Calculated properties

According to HSE06 + spin-orbit coupling, electrons in Cd2SnO4 in Pbam has a Seebeck coefficient at 600 K (doping 1e+18 per cm³) of -380 μV/K, a Seebeck coefficient at 600 K (doping 1e+19 per cm³) of -192 μV/K and a Seebeck coefficient at 600 K (doping 1e+20 per cm³) of -60 μV/K.
According to r²SCAN+U, Ba<sub>2</sub>CrMoO<sub>6</sub> in I4/mmm, #139 has a rms displacement at 298 K (O, c) of 0.074 Å and a rms displacement at 298 K (O, perpendicular to c) of 0.075 Å.